Computed values

Calculations on Zr4NiPt3Ge4 [Pm] with PET-OMat-S (machine-learned potential) yield a G_Hill of 73.43 GPa, a Hill-averaged Young's modulus of 191.1 GPa, a Voigt-Reuss-Hill Poisson ratio ν_VRH of 0.301, a longitudinal acoustic velocity (polycrystalline average) of 4.941 km/s, a transverse sound velocity v_t of the polycrystalline aggregate of 2.637 km/s and an elastic Debye temperature θ_D of 340.9 K. With EAM (force field), we obtain for Mo2Ag2CuAl3 [P4mm] a G_Hill of 31.30 GPa, a Hill-averaged Young's modulus of 84.67 GPa, a C11 of 121.9 GPa, a C12 of 87.71 GPa, a C13 of 82.32 GPa and a C33 of 114.9 GPa. With MACE-MPA-0+D3(BJ) (machine-learned potential), we obtain for Sr2TeBr2 [R-3m] a G_Hill of 6.85 GPa, a Hill-averaged Young's modulus of 17.61 GPa, a C11 of 37.31 GPa, a C12 of 11.60 GPa, a C13 of 8.78 GPa and a C33 of 11.74 GPa. With DFT-PBEsol, we obtain for Ag2ZnSnSe3Te [Cm] a G_Hill of 15.25 GPa, a Hill-averaged Young's modulus of 41.73 GPa, a Voigt-Reuss-Hill Poisson ratio ν_VRH of 0.368, a longitudinal acoustic velocity (polycrystalline average) of 3.525 km/s, a transverse sound velocity v_t of the polycrystalline aggregate of 1.609 km/s and an elastic Debye temperature θ_D of 180.1 K. With PET-OMat-S (machine-learned potential), we obtain for Ti2Rh4NiPd [Cmmm] a G_Hill of 104.7 GPa, a Hill-averaged Young's modulus of 269.4 GPa, a Voigt-Reuss-Hill Poisson ratio ν_VRH of 0.286, a longitudinal acoustic velocity (polycrystalline average) of 5.917 km/s, a transverse sound velocity v_t of the polycrystalline aggregate of 3.239 km/s and an elastic Debye temperature θ_D of 446.3 K. With MACE-MPA-0 (machine-learned potential), we obtain for CrTi2NbN4 [C2/m] a G_Hill of 112.7 GPa, a Hill-averaged Young's modulus of 290.8 GPa, a Voigt-Reuss-Hill Poisson ratio ν_VRH of 0.290, a longitudinal acoustic velocity (polycrystalline average) of 7.719 km/s, a transverse sound velocity v_t of the polycrystalline aggregate of 4.197 km/s and an elastic Debye temperature θ_D of 655.3 K. Calculations on SrAuO2 [P4/mmm] with SevenNet-l3i5 (machine-learned potential) yield a G_Hill of 42.76 GPa, a Hill-averaged Young's modulus of 112.6 GPa, a C11 of 269.6 GPa, a C12 of 122.9 GPa, a C13 of 34.72 GPa and a C33 of 116.6 GPa. Calculations on Rb2PdS2 [Cmc2_1] with DFT (r2SCAN) yield a G_Hill of 11.38 GPa, a Hill-averaged Young's modulus of 30.82 GPa, a Voigt-Reuss-Hill Poisson ratio ν_VRH of 0.353, a longitudinal acoustic velocity (polycrystalline average) of 3.480 km/s and a transverse sound velocity v_t of the polycrystalline aggregate of 1.657 km/s. Calculations on Cd4In2AsPN8 [Pm] with PET-OMat-S (machine-learned potential) yield a G_Hill of 54.22 GPa, a Hill-averaged Young's modulus of 141.9 GPa, a Voigt-Reuss-Hill Poisson ratio ν_VRH of 0.309, a longitudinal acoustic velocity (polycrystalline average) of 5.503 km/s, a transverse sound velocity v_t of the polycrystalline aggregate of 2.895 km/s and an elastic Debye temperature θ_D of 396.2 K. With MACE-MPA-0+D3(BJ) (machine-learned potential), we obtain for Au3NbSeTe3 [R3m] a G_Hill of 14.74 GPa, a Hill-averaged Young's modulus of 38.32 GPa, a C11 of 53.01 GPa, a C12 of 22.97 GPa, a C13 of 22.08 GPa and a C33 of 47.07 GPa. With MACE-MPA-0 (machine-learned potential), we obtain for Cu2SnO4 [C2/m] a G_Hill of 32.95 GPa, a Hill-averaged Young's modulus of 87.59 GPa, a Voigt-Reuss-Hill Poisson ratio ν_VRH of 0.329, a longitudinal acoustic velocity (polycrystalline average) of 4.654 km/s, a transverse sound velocity v_t of the polycrystalline aggregate of 2.348 km/s and an elastic Debye temperature θ_D of 339.6 K. With MACE-MPA-0 (machine-learned potential), we obtain for AgCu5 [P-3m1] a G_Hill of 42.40 GPa, a Hill-averaged Young's modulus of 113.9 GPa, a C11 of 197.9 GPa, a C12 of 94.95 GPa, a C13 of 75.35 GPa and a C33 of 201.5 GPa.